First-principles data

Formula; Symmetry; Case; Functional; Remark; Binding energy of interstitial N to the vacancy (positive if they attract, without zero-point energy) [eV]; Binding energy of interstitial N to the vacancy (positive if they attract, with zero-point energy from r2SCAN) [eV]
Mo2C; Pbcn; N trapped at a vacancy of Mo, N next to 5 Mo, host C displaced off the lattice sites; r2SCAN+rVV10 on rescaled r2SCAN geometries; "not checked against measurements; the lowest interstitial has a host atom off its site, which may take a high barrier to reach; in the undisturbed crystal it would dissolve less, bind to vacancies more strongly and perhaps move faster"; 1.02; 1.01
hexagonal Ti5Si3; P6_3/mcm; N bound to the Si vacancy, N coordinated by 4 Ti; RPBE on rescaled r2SCAN geometries; "not checked against measurements; a site further from the vacancy may bind it more"; -0.91; -0.88